DFT results

Q: What does DFT (PBE) give for CoNbMo2O10 [P4mm]?
A: The E_form is -1.9 eV per atom.

Task: estimate the PBE+U result for BaAgCrF6 [P-31c].
Answer: calculated lowest unoccupied minus highest occupied band energy on the Brillouin-zone sampling grid (can exceed the band gap, 0 if smaller than 0.1 eV) 3.11 eV